Calculated properties

Crystal	Space group	Case	Functional	Result
BaMgAsF	P4/nmm	constrained to the BaMgPF lattice	DFT (r2SCAN)	static k value 12.1
W3VC4	Amm2	-	DFT-PBEsol	N(E) within ~0.2 eV of E_F 0.457 states/eV per atom; arithmetic mean of the Voigt and Reuss shear moduli 239.1 GPa; E_VRH 592.0 GPa; Poisson's ratio from the Hill-averaged bulk and shear moduli 0.238; longitudinal sound speed in the polycrystalline material 7.176 km/s; transverse sound velocity v_t of the polycrystalline aggregate 4.207 km/s
V2SnWS8	Pmm2	-	HISS	computed bandgap energy 0.00 eV
NaAu3ZrTe4	P-43m	-	DFT-PBEsol	computed min. direct gap 0.795 eV